Computed values

Compound & Case & Theory & Remark & Harmonic wavenumber [cm-1] \\
\hline
alpha-cristobalite SiO$_{2}$ (101) surface carrying 4.9 × 10¹⁴ single silanols/cm² & band of the Mo-O stretch of O bonded to Mo (one mode per cell) at the reacting site after the step O-MoOCl3* + H2S → O-MoOCl2(SH)* + HCl (earlier: MoOCl4 binds at O-H and loses Cl as HCl), 1.6 nm² supercell & DFT-PBEsol & such values missed their lab check in r2SCAN+rVV10; the product may have lower forms & 1025 \\